Calculated properties

| formula | space group | theory | remark | formation enthalpy [eV atom⁻¹] |
|---|---|---|---|---|
| ZnSnCl6 | R-3 | SevenNet-l3i5 (machine-learned potential) | - | -0.9 |
| In2SnBi2 | C2/m | DFT-LDA | doubtful: it includes the strain energy of another functional's geometry | 0.0 |
| Au4Se4Br3Cl | P1 | MS2 | doubtful: it includes the strain energy of another functional's geometry | -0.1 |
| In2GaP2As | Cm | r2SCAN meta-GGA | - | -0.4 |
| Mo6RuNi | Pm-3 | MACE-MPA-0 (machine-learned potential) | - | 0.0 |
| RuIr | P4/mmm | DFT (PBEsol) | - | 0.0 |
| NbIrSi | F-43m | r2SCAN meta-GGA | - | -0.8 |
| NiPd3Si8 | Pm-3m | DFT (PBEsol) | - | -0.3 |
| RbCd3ZnPAs2 | Pmm2 | LAK | - | -0.3 |
| MgHf2Zn | P4mm | vdW-DF2 | - | -0.1 |
| Hf4Zr | I4/m | rev-vdW-DF2 | - | 0.1 |
| Cd2Pb2SSe3 | P3m1 | DFT-LDA | doubtful: it includes the strain energy of another functional's geometry | -0.4 |